Compound	Symmetry	System	Functional	Result
La2PtCu	Amm2	-3.6% biaxial strain in the (100) plane	HSE06	DOS within ~0.2 eV of E_F 0.720 states/eV per atom; average Fermi velocity 4.548 10⁵ m/s; strain energy 16.66 meV/atom; average in-plane stress (σ_xx + σ_yy)/2 (tensile > 0) -3.113 GPa
B20 ReSi	-	-	LDA	DOS within ~0.2 eV of E_F 0.635 states/eV per atom
Zr4InGeN2	P-6m2	-	vdW-DF3-opt2	DOS within ~0.2 eV of E_F 0.442 states/eV per atom
B2Co3Y	P6/mmm	on the lattice of ScCo3B2	HSE12s	DOS within ~0.2 eV of E_F 0.169 states/eV per atom; spin polarisation of the electronic states near the Fermi level -0.72 %; largest local magnetic moment (spin contribution) 0.491 μ_B